First-principles data

HSE06 gives tetragonal ordered Hg$_{0.25}$Cd$_{0.75}$Se [#121] a computed energy gap of 1.08 eV. G₀W₀@r2SCAN predicts that tetragonal AlZn$_{3}$ [#123] has a hot-electron lifetime at 2 eV (G0W0) of 18.0 fs, a λ$_{IMFP}$ of electrons at an energy of 2 eV (G0W0) of 29.1 nm, a λ$_{IMFP}$ of electrons at an energy of 5 eV (G0W0) of 5.6 nm, a G0W0 hole lifetime at 2 eV of 11.9 fs and an inelastic scattering length of holes at 2 eV in the G0W0 approximation of 16.1 nm. HSE06 gives rhombohedral PtNiO$_{3}$ [#148] a computed energy gap of 3.58 eV. Boltzmann equation in PET-MAD, on a structure that the potential relaxed and DFT didn't, with W's mass set to 127.6 gives rhombohedral WTe$_{3}$O$_{12}$ [#148] (temperature: 300, mass of: W, mass: 127.6) an orientationally averaged κ$_{ph}$ at T = 300 K from the BTE with a machine-learned force field and an artificial mass for one element of 31.98 W m⁻¹ K⁻¹, a κ$_{L}$ along the highest-κ$_{L}$ direction with one element's mass modified (BTE, MLIP, 300 K) of 38.26 W m⁻¹ K⁻¹, a Boltzmann-transport lattice thermal conductivity κ$_{l}$ along the poorest-conducting direction at 300 K from a machine-learned force field after mass substitution on one element of 28.84 W m⁻¹ K⁻¹, a κ$_{L}$,max/κ$_{L}$,min at 300 K with the mass of one element altered (MLIP, BTE) of 1.33, an average isotopically pure lattice thermal conductivity at 300 K (BTE, machine-learning potential, atomic mass of one element changed) of 32.59 W m⁻¹ K⁻¹ and an average fractional linewidth Γ/ω at T = 300 K from the ML-potential phonon BTE with a fictitious mass for one atomic species of 1.10 %.